Computed values

| compound | symmetry | system | method | remark | result |
|---|---|---|---|---|---|
| amorphous InGaZnO4 quenched at 270 K/ps | - | O atom (bonded to 1 In, 1 Ga and 1 Zn; to 1 Ga and 2 Zn without the defect; 2.88 Å from the defect) at interstitial H (charge -1; as H on metal; nearest metals Zn at 1.6 Å, In at 1.8 Å, Zn at 3.0 Å, Ga at 3.2 Å and In at 3.3 Å) | LAK on r²SCAN geometries | such values missed their lab check; a learned potential made the glass; usually not the lowest form at this charge; includes a lasting rearrangement of the glass; the sign means little, as η is near 1 | ¹⁷O QCC (C_Q) 3.92 MHz |
| HfNiGa | P-62m, #189 | r2SCAN-relaxed structure | r²SCAN + spin-orbit coupling + Boltzmann transport with a constant mean free path | not checked against measurements | transverse orbital magnetoresistance Δρ/ρ at Bλ = 100 T nm (averaged over three axes) 1.5 %; transverse orbital magnetoresistance Δρ/ρ at Bλ = 1000 T nm (averaged over three axes) 53 %; longitudinal Lorentz-force magnetoresistance Δρ/ρ0 (three-axis mean, B × mean free path = 100 T nm) 0.64 %; longitudinal Lorentz-force magnetoresistance Δρ/ρ0 (three-axis mean, B × mean free path = 1000 T nm) 21 % |
| non-crystalline In–Ga–Zn oxide with [In]:[Ga]:[Zn] = 1:4:1 | - | O atom (bonded to 2 In and 2 Ga; to 1 In and 2 Ga without the defect; 2.74 Å from the defect) at an O vacancy (charge 0; the missing O was bonded to 1 In and 2 Ga; nearest metals Ga at 1.6 Å, Ga at 1.7 Å, In at 2.0 Å, Ga at 3.0 Å and Ga at 3.3 Å) | LAK on r²SCAN geometries | such values missed their lab check; a learned potential made the glass | ¹⁷O QCC (C_Q) -3.03 MHz |
| Al2O3(0001) (α phase, clean surface) | - | N atom (in C4H12NSi; bonded to 2 C and Si, and to Al of the surface) of reacted SiH3(NEt2) (split into C4H12NSi (on Al and O) and H (on Al)), adsorption density 0.73 nm⁻² | r²SCAN+rVV10 | other products may be lower | interatomic distance between bonded N and C atoms 1.50 Å; interatomic distance between bonded N and Si atoms 1.86 Å; d(N–Al_surf) 1.94 Å; Δz above the uppermost heavy atom of the adsorbate-free surface 2.1 Å |
| short-circuited thin-film capacitor of (001)-oriented P4mm BaTiO3 contacted by the RuO2 planes of two SrRuO3(001) electrodes | - | monodomain ferroelectric of 21 cation planes with BaO terminations, cubic-perovskite-type SrRuO3 epitaxially strained to it, atomically sharp interfaces | LDA on r²SCAN+rVV10 geometries | not checked against measurements; sensitive to spin; a band edge is near the Fermi level in r2SCAN+rVV10, so carriers may spill into the film | out-of-plane electric field E_film (negative if opposed to the polarization P) -1.9 MV/cm |
| amorphous Si28B6P4O75 (BPSG, 3 B : 2 P : 14 Si) | - | one H2O molecule, migration bottleneck in a single cell, within a ring of 5 Si, 1 B, 1 P and 7 O, nearest atom of the unperturbed glass 2.12 Å from the center, H–O the shortest contact at 1.91 Å | PBE0-D3(BJ) on r²SCAN+rVV10 geometries | not checked against measurements; the glass is a bond-switching model; a lower path may be missing | permeation barrier (highest point on the lowest-barrier path through the glass, relative to the free gas) 0.13 eV; diffusion barrier (highest point on the lowest-barrier path through the glass, relative to the lowest-energy site) 0.73 eV |
| gas-phase reaction In(NEt2)3 + NH3 → In(NH2)(NEt2)2 + HNEt2 | - | - | PBE0-D3(BJ) | not checked against measurements; the saddle lies below the separated products; the reactants first form a complex; the barrier from the reactants' complex may be much higher | one-step barrier height in enthalpy at 298 K with respect to the free reactants -33.4 kJ/mol; activation entropy ΔS‡ at 298 K and 1 bar, elementary step, referenced to the isolated reactants -174 J/(mol K) |
| bare W(110) | - | reaction [C5H14NSi]* + Si2Cl6 → Cl* + [C5H14NSi]Si(SiCl3)Cl2* at a full inhibitor layer of (dimethylamino)trimethylsilane (bound by SiMe3(NMe2) → SiC5H14N* + ½ H2; 2.0 per nm²), 1.48 nm² cell, gas at 10 Pa | transition-state theory on rev-vdW-DF2//r²SCAN+rVV10 | not checked against measurements; an unconfirmed saddle; the product can fall back, so it assumes a further step that takes 1 s; with estimated vibrations | log10 of the net rate per site in s⁻¹ at 250 °C, ignoring competing reactions -14.2; log10 of the net rate per site in s⁻¹ at 400 °C, ignoring competing reactions -14.2; log10 of the net rate per site in s⁻¹ at 550 °C, ignoring competing reactions -14.2 |
| baddeleyite-type HfO2 | - | hafnium-site copper (Cu(Hf)), charge +1, spin 1, about C1 symmetry, nucleus: O with 3 Hf at 2.07 to 2.17 Å and 1 O at 2.30 Å, 4.97 Å from the atom with the most spin | HSE06 | a lower, rearranged state exists; the ground state is unsure | spin-up minus spin-down p occupation in the atom's PAW sphere 0.197 electrons |
| step Ti(C2H5)F3* + H* → TiF3* + C2H6* on Al3Ti(110) with Al termination | - | - | RPBE//rev-vdW-DF2 | this method puts whole depositions too far uphill | reaction energy with each species adsorbed separately -0.43 eV |
| loss of one Cl from SiCl3OC(CH3)(CHC(CH3)(O))* to form SiCl2OC(CH3)(CHC(CH3)(O))* and Cl* on mixed Ni/Si-terminated NiSi(111) | - | - | rev-vdW-DF2 | the saddle is mainly another motion than the bond's breaking | length of the breaking Si-Cl bond in the transition state 2.10 Å; magnitude of the TS imaginary frequency with the slab atoms held fixed 102 cm-1; Bader charge on the adsorbate in the transition state (net) -1.70 e; zero-point energy correction to the forward activation energy -0.03 eV |
| an isolated pair of neutral Ne and Rh atoms | - | lowest electronic state found, head-on collision, by centre-of-mass energy | scalar-relativistic MP2 | not checked against measurements | classical turning point at 10 eV 1.427 Å; classical turning point at 30 eV 1.188 Å; classical turning point at 300 eV 0.689 Å; classical turning point at 1000 eV 0.4816 Å; classical turning point at 3000 eV 0.3154 Å |
| gaseous InF3(C2H4) | - | name: (ethylene)trifluoroindium | ωB97X-D3(BJ) | - | indium–fluorine distance (centre to ligand) 1.943 Å; indium–carbon distance (centre to ligand) 2.633 Å; smallest C2H4-In-F angle 94 degrees; largest C2H4-In-F angle 100 degrees; minimum F-In-F angle 118 degrees; maximum F-In-F angle 119 degrees |
| ring opening of adsorbed cyclo[CCCHCHCH] to adsorbed CCHCHCHC on Si-terminated TaSi2(10-12) | - | - | r²SCAN+rVV10//rev-vdW-DF2 | the same calculation in rev-vdW-DF2 missed its lab check; the surface itself rearranges | activation barrier relative to the adsorbed reactant 1.41 eV |
| CC(CF3)O adsorbate on Ir(111) | - | - | rev-vdW-DF2 | - | total net Bader charge summed over the adsorbate atoms -0.81 e; adsorbate-induced work function change, one adsorbate per 1.03 nm² 0.36 eV; highest harmonic vibrational frequency of the adsorbate 1249 cm-1 |
| an extra Ag atom in amorphous Ru80P20 | - | relaxed from the largest voids, mean over sites | PBEsol on r²SCAN geometries | not checked against measurements; a learned potential made the glass | incorporation energy with respect to bulk Ag 1.58 eV; solution energy at the easiest hop's saddle against bulk Ag 3.40 eV |
| O vacancy with 2 added H atoms near the amorphous HfO2/amorphous InGa3Zn2O8 interface | - | depth in a-InGa3Zn2O8 = 6.3 Å, relative to interface 1 | HSE06 | one site in one model; a nearby site is lower; a lower state of another sort isn't counted; a lower structure may be missing; the passivant doesn't stay bonded at the defect; the defect moves or rebonds away from this site; includes a wider rearrangement of the stack; not checked against measurements | E_bind(2 H) referenced to free atoms, positive for binding, at EF = EV of a-InGa3Zn2O8 11.27 eV; binding energy of 2 H relative to free atoms (positive = bound), with the Fermi level at midgap of amorphous InGa3Zn2O8 8.41 eV |
| Ta3N5 | Cmcm, #63 | tantalum-site zinc (Zn(Ta)), 8f position, 6-fold N coordination at mean distance 2.09 Å, chemical potentials vs the elements: Zn 0 eV, Ta -1.68 eV | r²SCAN with HSE06 band edges | not checked against measurements | defect formation energy ΔHD,q (q = +1, EF = EV) 3.94 eV; defect formation energy ΔHD,q (q = 0, EF = EV) 4.91 eV; defect formation energy ΔHD,q (q = -2, EF = EV) 7.47 eV; defect formation energy ΔHD,q (q = -3, EF = EV) 8.24 eV |
| amorphous In-Ga-Zn oxide (In:Ga:Zn = 1:2:1) | - | O atom (bonded to 2 Ga and 1 Zn; 2.93 Å from the defect) at an O vacancy (charge +2; the missing O was bonded to 1 In, 2 Ga and 1 Zn; nearest metals Ga at 2.4 Å, Zn at 2.5 Å, In at 2.5 Å, Ga at 2.8 Å and Ga at 3.6 Å) | LAK on r²SCAN geometries | such values missed their lab check; a learned potential made the glass | ¹⁷O QCC (C_Q) 4.09 MHz |
| 4-layer stack of H-MoTe2 in AbA BcB AbA BcB stacking | - | sites labeled bottom to top, uppercase for anions, carriers induced equally by top and bottom gates, Fermi-Dirac occupations at 300 K, frozen geometry | r²SCAN+rVV10 | not checked against measurements | fraction of the doped electrons in layer 1 from the bottom at n = 0.3×10¹³ cm⁻² 0.20; fraction of the doped electrons in layer 2 from the bottom at n = 0.3×10¹³ cm⁻² 0.27; fraction of the doped electrons in layer 3 from the bottom at n = 0.3×10¹³ cm⁻² 0.39; fraction of the doped electrons in layer 4 from the bottom at n = 0.3×10¹³ cm⁻² 0.13; fraction of the doped electrons in layer 1 from the bottom at n = 1×10¹³ cm⁻² 0.25; fraction of the doped electrons in layer 2 from the bottom at n = 1×10¹³ cm⁻² 0.24 |
| gas-phase DEA reaction TiCl4(OH2) + e⁻ → TiCl3(OH2) + Cl⁻ | - | - | B2GP-PLYP-D3(BJ)//ωB97X-D3(BJ) | not checked against measurements | Eth (thermochemical, 0 K) -0.10 eV |
| an O vacancy with added F near the interface of amorphous Al2O3 on amorphous In3GaZn2O8 | - | 0.4 Å into the amorphous In3GaZn2O8 from interface 1 | HSE06 | one site in one model; a lower structure may be missing; not checked against measurements | energy to release F to an interstitial site 5.9 Å into amorphous In3GaZn2O8, Fermi level at the VBM of amorphous In3GaZn2O8 0.81 eV; Eb(F) referenced to F interstitial 5.9 Å inside a-In3GaZn2O8, bound > 0, EF = midgap of a-In3GaZn2O8 0.81 eV; binding energy (positive if bound) relative to interstitial F 5.9 Å into the amorphous In3GaZn2O8, Fermi level at the CBM of amorphous In3GaZn2O8 0.81 eV |
| Rh(C2H4)(acac)* → Rh(C2H4)* + acac* on Rh(211) | - | acac: acetylacetonate | r²SCAN+rVV10//rev-vdW-DF2 | the same calculation in rev-vdW-DF2 missed its lab check; the slab's lower magnetic state isn't used | activation barrier relative to the adsorbed reactant 0.33 eV |
| SiHCl3/Si(100)-(2×1)-Cl (one Cl bonded to each dimer atom) | - | adsorbed as the whole molecule, 0.85 per square nanometre | r²SCAN+rVV10 | - | closest-contact distance between adsorbate Cl and surface Cl atoms not bonded to each other 3.62 Å; largest change in d(Si–Cl) from the free to the adsorbed molecule 0.003 Å; largest change in d(Si–H) from the free to the adsorbed molecule 0.000 Å |
| gaseous InCl(AsH3) | - | name: (arsine)chloroindium | ωB97X-D3(BJ) | - | zero-point energy 0.674 eV; minimum harmonic frequency ω_min 80 cm-1; highest normal-mode frequency (harmonic) 2320 cm-1 |
| beta-Ga2O3 | C2/m | interstitial Cu, charge +1, no free-carrier scattering, averaged over directions | PBEsol (partly with r²SCAN force constants) + T-matrix and Boltzmann transport | the same calculation in r2SCAN missed its lab check on dopants that give free carriers; the defect's scattering is probably a little low | n_defect for a 10% reduction in κL at room temperature 5.1e+19 cm⁻³; n_defect for a 50% reduction in κL at room temperature 8.8e+20 cm⁻³ |
| aqueous-phase [YCl(H2O)7]2+ | - | CN 8 dodecahedron, mult. = 1 | ωB97M-V/SMD//B3LYP-D4 with no outer waters | - | Wiberg index for the yttrium–chlorine bond 0.62; smallest Wiberg bond order among the Y–OH2 bonds 0.29; highest Wiberg bond index (WBI) between Y and a coordinated water molecule 0.33 |
| α-quartz SiO2 | - | oxygen-site sulfur (S(O)), net magnetization 0 μB (q = +2), 1 μB (q = +1) | DD-r²SCAN | it has rearranged away from the named sites; the same atoms are lower as another defect; a lower electronic state was found; one vibration describes it poorly; such barriers missed their lab check, and real ones can be far lower | Marcus-theory energy barrier to electron capture, initial charge +2 2.45 eV; classical barrier for hole capture at charge state +1 (configuration-coordinate diagram) 0.43 eV; non-radiative hole-capture barrier by Marcus theory, starting from charge state +1 0.27 eV |
| gaseous formaldehyde (HCHO) | - | C atom (bonded to 2 H and O), isolated molecule | r²SCAN ΔSCF on r²SCAN+rVV10 geometries | - | C 1s core-electron binding energy (CEBE) relative to vacuum after calibration to a single measured line 294.64 eV; EB(C 1s) − EB(C 1s of C bonded to 4 H in gas-phase CH4) 3.80 eV; initial-state term of ΔEB(C 1s) relative to C attached to 4 H in CH4 gas 3.41 eV; final-state contribution to the C 1s core-level shift relative to C bonded to 4 H in gas-phase CH4 0.39 eV |
| ferroelectric o-phase (Pca21) Hf0.5Zr0.5O2 (001) layer between two grounded B-terminated TiB2 (0001) contacts | - | 8 cation planes thick, ordered alloy, AlB2-type TiB2 strained to fit the film, abrupt single-domain model, polarization counted from cubic fluorite, planes counted from the interface that the polarization points away from | r²SCAN+rVV10 | not checked against measurements | average cation charge from Bader analysis in cation layer 7 2.67 e; average cation charge from Bader analysis in cation layer 8 2.48 e |
| ordered In0.75Al0.25As | P-43m, #215 | indium-site germanium (Ge(In)), atomically ordered alloy, each species in equilibrium with its pure elemental phase | r²SCAN+rVV10 with HSE06 band edges | not checked against measurements | midgap formation energy 0.79 eV; energetically most favorable charge state, Fermi level halfway between VBM and CBM 1 e |
| the gas-phase protolysis TiF4 + HI → TiF3I + HF | - | - | ωB97X-D3(BJ) | - | singlet TS entropy relative to isolated reactants (T = 298 K, p = 1 bar) -129.5 J/(mol K); zero-point energy correction to the activation enthalpy from separated reactants (singlet pathway) -0.1 kJ/mol |